## orthorhombic Ca3OsN3 (space group #63)
r²SCAN results
spin polarisation of the current, negative for the minority spin: 0.00 %
lowest plasma frequency of any direction: 0.55 eV
highest plasma frequency of any direction: 1.15 eV
resistivity times mean free path: 109.2 10⁻¹⁶ Ω m²
resistivity times mean free path, along the best axis: 61.0 10⁻¹⁶ Ω m²
resistivity times mean free path, along the worst axis: 196.0 10⁻¹⁶ Ω m²

## cubic SrAlO3 (space group #221)
r²SCAN results
spin polarisation of the current, negative for the minority spin: -100 %
lowest plasma frequency of any direction: 3.02 eV
highest plasma frequency of any direction: 3.02 eV
resistivity times mean free path: 15.8 10⁻¹⁶ Ω m²
resistivity times mean free path, along the best axis: 15.8 10⁻¹⁶ Ω m²
resistivity times mean free path, along the worst axis: 15.8 10⁻¹⁶ Ω m²

## tetragonal Mo2Co (space group #140)
r²SCAN results
spin polarisation of the current, negative for the minority spin: 0.00 %
lowest plasma frequency of any direction: 3.28 eV
highest plasma frequency of any direction: 3.78 eV
resistivity times mean free path: 12.0 10⁻¹⁶ Ω m²
resistivity times mean free path, along the best axis: 10.6 10⁻¹⁶ Ω m²
resistivity times mean free path, along the worst axis: 12.9 10⁻¹⁶ Ω m²

## BiAs (space group Fm-3m)
r²SCAN+rVV10 results
spin polarisation of the current, negative for the minority spin: 0.00 %
root-mean-square Fermi velocity: 5.73 10⁵ m/s
lowest plasma frequency of any direction: 1.04 eV
resistivity times mean free path: 297.8 10⁻¹⁶ Ω m²
resistivity times mean free path, along the best axis: 297.8 10⁻¹⁶ Ω m²
resistivity times mean free path, along the worst axis: 297.8 10⁻¹⁶ Ω m²

## tetragonal Y2PSe (space group #123)
r²SCAN+rVV10 results
spin polarisation of the current, negative for the minority spin: 0.00 %
root-mean-square Fermi velocity: 8.64 10⁵ m/s
lowest plasma frequency of any direction: 4.94 eV
resistivity times mean free path: 17.3 10⁻¹⁶ Ω m²
resistivity times mean free path, along the best axis: 17.0 10⁻¹⁶ Ω m²
resistivity times mean free path, along the worst axis: 17.4 10⁻¹⁶ Ω m²

## monoclinic Sc3SeS3 (space group #8)
r²SCAN results
spin polarisation of the current, negative for the minority spin: 0.00 %
lowest plasma frequency of any direction: 2.57 eV
highest plasma frequency of any direction: 3.67 eV
resistivity times mean free path: 26.8 10⁻¹⁶ Ω m²
resistivity times mean free path, along the best axis: 18.6 10⁻¹⁶ Ω m²
resistivity times mean free path, along the worst axis: 37.3 10⁻¹⁶ Ω m²

## Ac2Te3S2 (space group Cmmm)
r²SCAN results
spin polarisation of the current, negative for the minority spin: 0.00 %
lowest plasma frequency of any direction: 0.13 eV
highest plasma frequency of any direction: 7.19 eV
resistivity times mean free path: 23.0 10⁻¹⁶ Ω m²
resistivity times mean free path, along the best axis: 15.2 10⁻¹⁶ Ω m²
root-mean-square Fermi velocity: 15.21 10⁵ m/s

## D03 Ni3Sn
r²SCAN results
spin polarisation of the current, negative for the minority spin: 0.00 %
lowest plasma frequency of any direction: 5.99 eV
highest plasma frequency of any direction: 5.99 eV
resistivity times mean free path: 7.1 10⁻¹⁶ Ω m²
resistivity times mean free path, along the best axis: 7.1 10⁻¹⁶ Ω m²
resistivity times mean free path, along the worst axis: 7.1 10⁻¹⁶ Ω m²

## tetragonal Au5CdSi (space group #123)
r²SCAN results
spin polarisation of the current, negative for the minority spin: 0.00 %
lowest plasma frequency of any direction: 7.18 eV
highest plasma frequency of any direction: 7.31 eV
resistivity times mean free path: 10.7 10⁻¹⁶ Ω m²
resistivity times mean free path, along the best axis: 10.7 10⁻¹⁶ Ω m²
resistivity times mean free path, along the worst axis: 10.9 10⁻¹⁶ Ω m²

## rhombohedral Ta4Nb2C5 (space group #166)
r²SCAN results
spin polarisation of the current, negative for the minority spin: 0.00 %
lowest plasma frequency of any direction: 3.06 eV
highest plasma frequency of any direction: 4.76 eV
resistivity times mean free path: 16.5 10⁻¹⁶ Ω m²
resistivity times mean free path, along the best axis: 13.4 10⁻¹⁶ Ω m²
resistivity times mean free path, along the worst axis: 30.1 10⁻¹⁶ Ω m²

## NaZn2Bi2 (space group P-3m1)
r²SCAN+rVV10 results
spin polarisation of the current, negative for the minority spin: 0.00 %
root-mean-square Fermi velocity: 6.75 10⁵ m/s
lowest plasma frequency of any direction: 0.96 eV
resistivity times mean free path: 23.5 10⁻¹⁶ Ω m²
resistivity times mean free path, along the best axis: 16.1 10⁻¹⁶ Ω m²
resistivity times mean free path, along the worst axis: 275.3 10⁻¹⁶ Ω m²

## cubic Ti3NiPd2O (space group #227)
r²SCAN results
spin polarisation of the current, negative for the minority spin: 0.00 %
lowest plasma frequency of any direction: 2.50 eV
highest plasma frequency of any direction: 2.50 eV
resistivity times mean free path: 18.2 10⁻¹⁶ Ω m²
resistivity times mean free path, along the best axis: 18.2 10⁻¹⁶ Ω m²
resistivity times mean free path, along the worst axis: 18.2 10⁻¹⁶ Ω m²

## orthorhombic Ag4CdSn (space group #38)
r²SCAN results
spin polarisation of the current, negative for the minority spin: 0.00 %
lowest plasma frequency of any direction: 6.73 eV
highest plasma frequency of any direction: 7.83 eV
resistivity times mean free path: 11.3 10⁻¹⁶ Ω m²
resistivity times mean free path, along the best axis: 10.1 10⁻¹⁶ Ω m²
resistivity times mean free path, along the worst axis: 12.2 10⁻¹⁶ Ω m²

## rhombohedral MgTaC2 (space group #166)
r²SCAN results
spin polarisation of the current, negative for the minority spin: 0.00 %
lowest plasma frequency of any direction: 3.51 eV
highest plasma frequency of any direction: 5.82 eV
resistivity times mean free path: 11.4 10⁻¹⁶ Ω m²
resistivity times mean free path, along the best axis: 9.2 10⁻¹⁶ Ω m²
resistivity times mean free path, along the worst axis: 22.5 10⁻¹⁶ Ω m²

## laitakarite (Bi4Se2S)
r²SCAN+rVV10 results
spin polarisation of the current, negative for the minority spin: 0.00 %
root-mean-square Fermi velocity: 4.18 10⁵ m/s
lowest plasma frequency of any direction: 0.76 eV
resistivity times mean free path: 187.6 10⁻¹⁶ Ω m²
resistivity times mean free path, along the best axis: 146.4 10⁻¹⁶ Ω m²
resistivity times mean free path, along the worst axis: 428.8 10⁻¹⁶ Ω m²

## KBaBiCdO6 (space group F-43m)
r²SCAN+rVV10 results
spin polarisation of the current, negative for the minority spin: -71 %
root-mean-square Fermi velocity: 2.09 10⁵ m/s
lowest plasma frequency of any direction: 2.16 eV
resistivity times mean free path: 24.4 10⁻¹⁶ Ω m²
resistivity times mean free path, along the best axis: 24.4 10⁻¹⁶ Ω m²
resistivity times mean free path, along the worst axis: 24.4 10⁻¹⁶ Ω m²

## hexagonal Zr6CoSn2 (space group #189)
r²SCAN results
spin polarisation of the current, negative for the minority spin: 0.00 %
lowest plasma frequency of any direction: 2.08 eV
highest plasma frequency of any direction: 5.81 eV
resistivity times mean free path: 13.1 10⁻¹⁶ Ω m²
resistivity times mean free path, along the best axis: 5.8 10⁻¹⁶ Ω m²
resistivity times mean free path, along the worst axis: 35.1 10⁻¹⁶ Ω m²

## Th2Sn5N2 (space group I4/mmm)
r²SCAN+rVV10 results
spin polarisation of the current, negative for the minority spin: 0.00 %
root-mean-square Fermi velocity: 6.58 10⁵ m/s
lowest plasma frequency of any direction: 1.55 eV
resistivity times mean free path: 18.0 10⁻¹⁶ Ω m²
resistivity times mean free path, along the best axis: 13.0 10⁻¹⁶ Ω m²
resistivity times mean free path, along the worst axis: 75.9 10⁻¹⁶ Ω m²

## monoclinic NaAu4Ga2 (space group #14)
r²SCAN+rVV10 results
spin polarisation of the current, negative for the minority spin: 0.00 %
root-mean-square Fermi velocity: 6.96 10⁵ m/s
lowest plasma frequency of any direction: 3.30 eV
resistivity times mean free path: 25.4 10⁻¹⁶ Ω m²
resistivity times mean free path, along the best axis: 21.5 10⁻¹⁶ Ω m²
resistivity times mean free path, along the worst axis: 32.9 10⁻¹⁶ Ω m²

## hexagonal Nd5Bi3 (space group #193)
r²SCAN+rVV10 results
spin polarisation of the current, negative for the minority spin: 0.00 %
root-mean-square Fermi velocity: 3.33 10⁵ m/s
lowest plasma frequency of any direction: 2.02 eV
resistivity times mean free path: 23.8 10⁻¹⁶ Ω m²
resistivity times mean free path, along the best axis: 13.5 10⁻¹⁶ Ω m²
resistivity times mean free path, along the worst axis: 38.4 10⁻¹⁶ Ω m²

## monoclinic Dy3MgThS7 (space group #8)
PBEsol results
spin polarisation of the current, negative for the minority spin: 0.00 %
ratio of the highest to the middle plasma frequency: 1.8

## monoclinic KTa2RuSe3 (space group #11)
r²SCAN results
spin polarisation of the current, negative for the minority spin: 0.00 %
lowest plasma frequency of any direction: 0.28 eV
highest plasma frequency in r2SCAN: 2.93 eV
resistivity times mean free path: 69.3 10⁻¹⁶ Ω m²
resistivity times mean free path, along the best axis: 24.4 10⁻¹⁶ Ω m²
root-mean-square Fermi velocity: 3.45 10⁵ m/s

## trigonal TiHg2 (space group #164)
r²SCAN results
spin polarisation of the current, negative for the minority spin: 0.00 %
lowest plasma frequency of any direction: 3.32 eV
highest plasma frequency of any direction: 5.03 eV
resistivity times mean free path: 12.3 10⁻¹⁶ Ω m²
resistivity times mean free path, along the best axis: 7.7 10⁻¹⁶ Ω m²
resistivity times mean free path, along the worst axis: 17.6 10⁻¹⁶ Ω m²

## monoclinic CsHf2Zr4As4Te4 (space group #10)
r²SCAN results
spin polarisation of the current, negative for the minority spin: 0.00 %
lowest plasma frequency of any direction: 0.20 eV
highest plasma frequency of any direction: 3.41 eV
resistivity times mean free path: 37.9 10⁻¹⁶ Ω m²
resistivity times mean free path, along the best axis: 24.6 10⁻¹⁶ Ω m²
root-mean-square Fermi velocity: 4.74 10⁵ m/s